Computed values

zinc-blende ZnSe (space group F-43m), C on Zn's site, neutral; GGA-PBEsol (remark: from a small supercell, whose images affect the defect strongly); carbon–selenium distance for the 4 closest selenium neighbors: 2.28 Å; stretching force constant between carbon and each of its 4 nearest selenium atoms: 1.7 eV/Å²